rev-vdW-DF2 run on B1 InN (remark: doubtful) finished: density of states N(E) averaged over approximately EF ± 0.2 eV = 0.025 states/eV per atom
r2SCAN run on monoclinic LiCoF4 (space group No. 14), spins ferromagnetic finished: magnetic moment per atom = 0.67 μB per atom